First-principles data

| compound | symmetry | system | functional | remark | result |
|---|---|---|---|---|---|
| Cu2Ga2Se3Te | C2 | +3.6% shear strain between [100] and [010] | r²SCAN | without LO-TO splitting | top optical phonon 241 cm-1 |
| CdSnSiO5 | #15 | at a pressure of 4 GPa | r2SCAN+D3(BJ)-ATM | - | volume 11.7 Å³/atom |
| Co3InC | #221 | - | SOGGA | - | density of states within about 0.4 eV of the Fermi level 0.871 states/eV per atom |
| La3Zn2Al | #123 | - | HSE03 | - | density of states within about 0.2 eV of the Fermi level 0.933 states/eV per atom |